Calculated properties

ScNiGa$_2$ in Cmcm, #63; r2SCAN; shear modulus 69.2 GPa; Young modulus 174 GPa; Poisson ratio (ν) 0.26; calculated density 6.60 g/cc; bulk modulus under hydrostatic loading 119 GPa; A^U 0.62
hexagonal dirubidium hexafluoromanganate; r²SCAN+U; shear modulus 12.5 GPa; Young modulus 32.3 GPa; Poisson ratio (ν) 0.29; calculated density 3.89 g/cc; bulk modulus under hydrostatic loading 25.5 GPa; A^U 0.02 [observed: density 3.98 g/cm³ (hexagonal, K2MnF6 type, X-ray density)]
LaYCuSi$_3$ in Fmmm, #69; r2SCAN; shear modulus 72.6 GPa; Young modulus 175 GPa; Poisson ratio (ν) 0.21; calculated density 5.17 g/cc; bulk modulus under hydrostatic loading 97.7 GPa; A^U 0.14
Au$_2$O(TeO$_3$)$_2$ in Pba2, #32; r²SCAN+rVV10; shear modulus 20.1 GPa; Young modulus 52.3 GPa; Poisson ratio (ν) 0.30; calculated density 7.80 g/cc; bulk modulus under hydrostatic loading 35.5 GPa; A^U 3.9
MoSiP$_3$O$_{11}$ in R$\bar{3}$c, #167; r²SCAN+U; shear modulus 31.2 GPa; Young modulus 76.4 GPa; Poisson ratio (ν) 0.22; calculated density 3.14 g/cc; bulk modulus under hydrostatic loading 43.7 GPa; A^U 0.54
Sr2Au3Zn4Al in P-4m2; r2SCAN; shear modulus 20.4 GPa; Young modulus 55.8 GPa; Poisson ratio (ν) 0.37; calculated density 8.38 g/cc; bulk modulus under hydrostatic loading 69.2 GPa; A^U 0.32
Ba$_6$GeP$_2$ in C2/m, #12; r²SCAN+rVV10; shear modulus 8.5 GPa; Young modulus 22.4 GPa; Poisson ratio (ν) 0.32; calculated density 3.78 g/cc; bulk modulus under hydrostatic loading 20.4 GPa; A^U 0.54
SrAlSb in Pnma, #62; r²SCAN+rVV10; shear modulus 23.9 GPa; Young modulus 60.2 GPa; Poisson ratio (ν) 0.26; calculated density 4.32 g/cc; bulk modulus under hydrostatic loading 41.3 GPa; A^U 0.43